First-principles data

Task: estimate the r2SCAN result for Cs2BiF6 [Fm-3m].
Answer: energy above hull (E_hull) 60 meV/atom, atomisation energy per atom 3.61 eV per atom, mass density 4.81 g/cm3 and formation energy with SOC -2.554 eV per atom

Task: estimate the r2SCAN result for V3MnAl2 [P4mm].
Answer: energy above hull (E_hull) 36 meV/atom

Q: What does r2SCAN give for Rb₄NpO₆ [R3̄c]?
A: The energy above hull (E_hull) is 83 meV/atom, the atomisation energy per atom is 4.30 eV per atom and the mass density is 4.89 g/cm3.

Task: estimate the r²SCAN+U result for SrMoF₆ [P312].
Answer: energy above hull (E_hull) 17 meV/atom